crystal & space group & functional & result \\
\hline
Rb3Ba2NpS6 & C2/m & r²SCAN+rVV10 & max. atomic-sphere spin moment m$_{s}$ 2.40 μ_B \\
Zr$_{2}$IrZn$_{16}$ & R3m & r2SCAN & spectral reflectance R(λ) at 450 nm 49 %; spectral reflectance R(λ) at 550 nm 50 %; spectral reflectance R(λ) at 633 nm 54 %; spectral reflectance R(λ) at 650 nm 55 % \\
Bi2ZnTiO6 & P4mm & r2SCAN & mean Bader charge on bismuth atoms 1.96 e; mean Bader charge on zinc atoms 1.34 e; mean Bader charge on titanium atoms 2.25 e; mean Bader charge on oxygen atoms -1.25 e \\
Ba$_{2}$Pd$_{6}$PtSb & C2/m & r2SCAN & CIE 1976 lightness 77; a* 0.00; colour coordinate b* 0.00; C* 0.00 \\
ScZr$_{4}$Se$_{8}$ & R$\bar{3}$m & r2SCAN & CIE 1976 lightness 68; a* -13; colour coordinate b* 15; C* 19 \\
RhPtCu$_{2}$ & C2/m & r2SCAN & d(log moment)/d(log volume) 17.1; inverse volume compressibility 214 GPa \\
Sc$_{2}$WH$_{6}$ & Fm$\bar{3}$m & r²SCAN + SOC & VB spin splitting 0.00 meV; valence-band spin-splitting coefficient α 0.00 eV Å; spin-splitting energy ΔE (CB) 0.00 meV; spin-splitting coefficient α for conduction electrons 0.00 eV Å \\
Zr$_{3}$Pd$_{2}$Zn$_{9}$ & Immm & r2SCAN & CIE 1976 lightness 79; a* -2; colour coordinate b* 8; C* 9 \\
LaScCu2 & R-3m & r2SCAN & electric field gradient (EFG) V$_{zz}$ at lanthanum nuclei -1.12 ×10²¹ V/m²; quadrupole asymmetry parameter for lanthanum 0.00; magnitude of the La quadrupole coupling constant 5.60 MHz; max. NQR freq. (La) 1.20 MHz; electric field gradient (EFG) V$_{zz}$ at scandium nuclei 7.97 ×10²¹ V/m²; quadrupole asymmetry parameter for scandium 0.00 \\
KNiP3O9 & R3 & r²SCAN+U & average atomic basin volume of potassium from Bader analysis 19.8 Å^3; average atomic basin volume of nickel from Bader analysis 8.7 Å^3; average atomic basin volume of phosphorus from Bader analysis 3.0 Å^3; average atomic basin volume of oxygen from Bader analysis 16.3 Å^3 \\
NaNiIO$_{6}$ & P312 & r2SCAN & electric field gradient (EFG) V$_{zz}$ at sodium nuclei -0.68 ×10²¹ V/m²; quadrupole asymmetry parameter for sodium 0.00; magnitude of the Na quadrupole coupling constant 1.70 MHz; max. NQR freq. (Na) 0.849 MHz; electric field gradient (EFG) V$_{zz}$ at nickel nuclei 0.87 ×10²¹ V/m²; quadrupole asymmetry parameter for nickel 0.00 \\
HgMo(SO$_{4}$)$_{2}$ & R$\bar{3}$ & HSE06 & calculated band-gap energy 1.23 eV \\